Simulation summary

compound, symmetry, system, theory, result
Nb2WGe2, P4/mbm, -, PBEsol, elastic stiffness coefficient c33 276.6 GPa; elastic stiffness coefficient c44 136.6 GPa; highest Γ-point phonon frequency of the simulation cell 306.4 cm^-1; νH 0.285; longitudinal wave speed cL in a polycrystal 5.706 km s⁻¹; S-wave velocity of the polycrystalline material 3.127 km s⁻¹
InSeS, P21/c, "neutral H interstitial, 24-atom cell, from the pure elements", PBEsol, defect formation enthalpy ΔHf 0.51 eV
TiIrCo4, F-43m, "Nb substitutional on Ti (Nb(Ti)), 25% Nb", PBEsol, cell parameter a 6.567 Å; average distance from the dopant site to its 16 nearest neighbors 2.761 Å; relative change in volume per atom 0.423 %
LaY3Ni14, R3m, -, r2SCAN, formation energy per atom -0.31 eV atom⁻¹